Simulation summary

tetragonal MgHgSi2As4 (I-4) was studied in r²SCAN, where its bulk modulus equals 67 GPa.
tetragonal TaW2Nb2 (I4/mmm) was studied in MACE-MPA-0 (machine-learned potential), where its bulk modulus equals 252 GPa.
orthorhombic Ag2CdSnS2Se2 (Fmm2) was studied in PET-OMAD-S (machine-learned potential), where its bulk modulus equals 55 GPa.
orthorhombic Zn2InPN4 (Pmn2_1) was studied in PBEsol, where its bulk modulus equals 177 GPa.
monoclinic Cu2Ga2SeS3 (C2) was studied in PET-OMAD-S (machine-learned potential), where its bulk modulus equals 79 GPa.
Within HSEsol, cubic MgScCu2 (Fm-3m) is found to have a bulk modulus of 85 GPa.
Within PBEsol, tetragonal Cs2NaAuO (P4/mmm) is found to have a bulk modulus of 20 GPa.
RbAgF2 (R-3m) was studied in PBEsol, where its bulk modulus equals 18 GPa.
rhombohedral LuRhF6 (R-3) was studied in SevenNet-0 (machine-learned potential), where its bulk modulus equals 24 GPa.
Within PBEsol, TiNbWAl (P4mm) is found to have a bulk modulus of 171 GPa.
Within GFN1-xTB (tight binding), SnSi5C6 (P-4m2) is found to have a bulk modulus of 197 GPa.
tetragonal In2Au4AsBi (I4/mmm) was studied in PBEsol, where its bulk modulus equals 87 GPa.
half-Heusler TiIrSb (F-43m) was studied in HSE06, where its bulk modulus equals 173 GPa.
Y3In2Ag (P-3m1) was studied in PET-OMAD-S (machine-learned potential), where its bulk modulus equals 61 GPa.
AsSCl (P3m1) was studied in PET-MAD-S 1.6+D3(BJ) (machine-learned potential), where its bulk modulus equals 26 GPa.
HfNiSi (I4/mmm) was studied in MACE-MPA-0 (machine-learned potential), where its bulk modulus equals 157 GPa.
Sn2SiGe2 (Imm2) was studied in SevenNet-l3i5 (machine-learned potential), where its bulk modulus equals 60 GPa.
tetragonal CoNi2In3 (P4/mmm) was studied in PBEsol, where its bulk modulus equals 142 GPa.
orthorhombic Hf4C3O (Cmmm) was studied in PBEsol, where its bulk modulus equals 244 GPa.
Zn2InN (R-3m) was studied in SevenNet-l3i5 (machine-learned potential), where its bulk modulus equals 60 GPa.
TaWTiRu (F-43m) was studied in LDA, where its bulk modulus equals 261 GPa.
Within HSE06, cubic SrAu5 (F-43m) is found to have a bulk modulus of 98 GPa.
Within HSE06, tetragonal VCrW (I4mm) is found to have a bulk modulus of 276 GPa.
Within PET-MAD-S 1.6 (machine-learned potential), tetragonal NbRuCu2 (P4/mmm) is found to have a bulk modulus of 180 GPa.